Ge (Fd$\bar{3}$m), substitutional Pd on the Ge site at the 90° Shockley partial dislocation, Burgers vector 1/6⟨112⟩, line along ⟨110⟩, glide plane (111), core structure: glide set, with the double-period reconstruction, one defect per 16.1 Å of line | r2SCAN | nearest-neighbor distance of Pd at the dislocation core, charge state -2: 2.36 Å | Löwdin atomic charge of Pd at the dislocation core (defect charge state -2): 0.39 e | distance r from the core center, most stable site, charge state -2: 1.0 Å | excess Voronoi volume, in the undecorated dislocation core, of the lowest-energy site for defect charge -2: 2.6 %